Simulation summary

According to PBE0@PBE, CdHg2Zn5Te8 (space group Pm) has a calculated smallest direct gap of 2.173 eV.

At the PET-OMat-S (machine-learned potential) level, MgLiBi (space group P4/nmm) (remark: without LO-TO splitting) shows a highest zone-center phonon of 318 cm-1.